First-principles data

* amorphous In-Zn-O with In:Zn = 5:1, O atom (bonded to 4 In; 3.80 Å from the defect) at an O vacancy holding one H (charge +1; as H on metal; the missing O was bonded to 4 In; nearest metals In at 2.2 Å, In at 2.3 Å, In at 2.5 Å, In at 2.7 Å and Zn at 2.9 Å): HSE06 on r2SCAN geometries (remark: such values missed their lab check; a learned potential made the glass) quadrupole coupling C_Q of ¹⁷O -2.54 MHz
* low-density amorphous structure of InGaZnO4 at 5.24 grams per cubic centimetre, O atom (bonded to 1 In and 3 Zn; 3.64 Å from the defect) at interstitial H (charge -1; as H on metal; nearest metals Zn at 1.6 Å, Zn at 1.8 Å, Zn at 3.3 Å, Ga at 3.4 Å and Ga at 3.7 Å): HSE06 on r2SCAN geometries (remark: such values missed their lab check; a learned potential made the glass; usually not the lowest form at this charge) quadrupole coupling C_Q of ¹⁷O 2.92 MHz
* amorphous Ga-Zn oxide (Ga:Zn = 1:2), O atom (bonded to 2 Ga and 1 Zn; 2.28 Å from the defect) at an O vacancy (charge +2; the missing O was bonded to 2 Ga and 2 Zn; nearest metals Ga at 2.1 Å, Zn at 2.4 Å, Zn at 2.8 Å, Ga at 3.0 Å and Zn at 3.4 Å): LAK on r2SCAN geometries (remark: such values missed their lab check; a learned potential made the glass; includes a lasting rearrangement of the glass) quadrupole coupling C_Q of ¹⁷O 5.20 MHz
* a-In–Ga–Zn–O with cation ratio In:Ga:Zn = 2:1:2, O atom (bonded to 2 In, 1 Ga and 1 Zn at 1.84 to 2.30 Å), defect-free, quenched sample 4: LAK on r2SCAN geometries (remark: such values missed their lab check; a learned potential made the glass) quadrupole coupling C_Q of ¹⁷O -3.33 MHz